DFT results

compound  symmetry  case  method  remark  result
In3Al2GaSb3As3  Cm  -  r2SCAN+rVV10  -  density of electronic states g(E) within roughly 0.4 eV on either side of the Fermi level 0.057 states/eV per atom
tetragonal Si$_{8}$TaW$_{3}$  I4/mmm, #139  uniaxial [001] strain of +1%  PBE  -  density of electronic states g(E) within roughly 0.4 eV on either side of the Fermi level 0.233 states/eV per atom; total energy per atom referenced to zero strain 1.866 meV/atom; σ (uniaxial, tension positive) 4.307 GPa
MoTaSi2  Pmm2  at 2.5 GPa  r2SCAN  -  density of electronic states g(E) within roughly 0.4 eV on either side of the Fermi level 0.516 states/eV per atom
monoclinic Ag$_{2}$AuCu$_{2}$In$_{7}$  P2, #3  -3% biaxial strain in (001), no Poisson relaxation  r2SCAN  -  density of electronic states g(E) within roughly 0.4 eV on either side of the Fermi level 0.341 states/eV per atom; ⟨σ$_{∥}$⟩ (tension positive) -5.741 GPa
Co2Ge  Pnma  -  PBE  -  density of electronic states g(E) within roughly 0.4 eV on either side of the Fermi level 1.019 states/eV per atom; spin polarisation near the Fermi level -30.02 %; maximum local spin moment 0.779 μ_B
monoclinic ordered Sn$_{0.5}$Ge$_{0.25}$Si$_{0.25}$  Pm, #6  +2.4% shear deformation between [010] and [100]  PBE  -  density of electronic states g(E) within roughly 0.4 eV on either side of the Fermi level 0.096 states/eV per atom; total energy per atom referenced to zero strain 1.628 meV/atom; shear stress τ 0.762 GPa
Ag6SbAsO8  P23  -  SCAN  -  density of electronic states g(E) within roughly 0.4 eV on either side of the Fermi level 0.339 states/eV per atom
RuV3O8  Cmmm  -  PBE  doubtful  density of electronic states g(E) within roughly 0.4 eV on either side of the Fermi level 0.544 states/eV per atom; spin polarisation near the Fermi level 52.07 %; maximum local spin moment 0.646 μ_B
hexagonal Fe$_{3}$GeZr$_{2}$  P6$_{3}$/mmc, #194  -  PBE  -  density of electronic states g(E) within roughly 0.4 eV on either side of the Fermi level 0.636 states/eV per atom; spin polarisation near the Fermi level -6.76 %; maximum local spin moment 1.766 μ_B
trigonal Al$_{10}$TaW  P312, #149  under uniaxial strain of +2.4% in the [11-20] direction, other dimensions fixed  PBE  doubtful  density of electronic states g(E) within roughly 0.4 eV on either side of the Fermi level 0.305 states/eV per atom
W3MoGeSi7  I4mm  +3% biaxial strain in the (110) plane  PBEsol  -  density of electronic states g(E) within roughly 0.4 eV on either side of the Fermi level 0.200 states/eV per atom
orthorhombic O$_{4}$TaV  Pmn2$_{1}$, #31  -  r2SCAN  -  density of electronic states g(E) within roughly 0.4 eV on either side of the Fermi level 0.350 states/eV per atom; spin polarisation near the Fermi level 74.38 %; maximum local spin moment 1.435 μ_B